## Li2RhGa in F-43m
r2SCAN + Boltzmann transport results
remark: this method missed its lab check
electron mean free path at 295 K, as ρλ over the phonon-limited resistivity: 11.7 nm
current-weighted electron mean free path at 295 K: 12.2 nm

## 4H-Ag in P63/mmc
RPBE + Boltzmann transport results
electron mean free path at 295 K, as ρλ over the phonon-limited resistivity (along a): 37.5 nm
electron mean free path at 295 K, as ρλ over the phonon-limited resistivity (along c): 39.9 nm
current-weighted electron mean free path at 295 K (along a): 38.8 nm
current-weighted electron mean free path at 295 K (along c): 40.6 nm

## gamma-TiAl in P4/mmm
PBEsol + Boltzmann transport results
remark: the same calculation in r2SCAN missed its lab check
electron mean free path at 295 K, as ρλ over the phonon-limited resistivity (along a): 5.03 nm
electron mean free path at 295 K, as ρλ over the phonon-limited resistivity (along c): 3.50 nm
current-weighted electron mean free path at 295 K (along a): 5.48 nm
current-weighted electron mean free path at 295 K (along c): 5.12 nm

## ε-NiIn
PBEsol + Boltzmann transport results
remark: the same calculation in r2SCAN missed its lab check
electron mean free path at 295 K, as ρλ over the phonon-limited resistivity (along a): 13.1 nm
electron mean free path at 295 K, as ρλ over the phonon-limited resistivity (along c): 17.7 nm
current-weighted electron mean free path at 295 K (along a): 16.0 nm
current-weighted electron mean free path at 295 K (along c): 19.0 nm

## fluorite-type platinum dialuminide in Fm-3m
r2SCAN + Boltzmann transport results
remark: this method missed its lab check
electron mean free path at 295 K, as ρλ over the phonon-limited resistivity: 12.1 nm
current-weighted electron mean free path at 295 K: 13.6 nm

## fcc Ir in Fm-3m
RPBE + Boltzmann transport results
electron mean free path at 295 K, as ρλ over the phonon-limited resistivity: 7.53 nm
current-weighted electron mean free path at 295 K: 8.11 nm

## C15 ZrMo2
r2SCAN + SOC + Boltzmann transport results
remark: the same calculation in r2SCAN missed its lab check
electron mean free path at 295 K, as ρλ over the phonon-limited resistivity: 9.32 nm
current-weighted electron mean free path at 295 K: 10.2 nm

## hexagonal WC in P-6m2
r2SCAN + Boltzmann transport results
remark: this method missed its lab check
electron mean free path at 295 K, as ρλ over the phonon-limited resistivity (along a): 21.0 nm
electron mean free path at 295 K, as ρλ over the phonon-limited resistivity (along c): 25.1 nm
current-weighted electron mean free path at 295 K (along a): 24.1 nm
current-weighted electron mean free path at 295 K (along c): 27.8 nm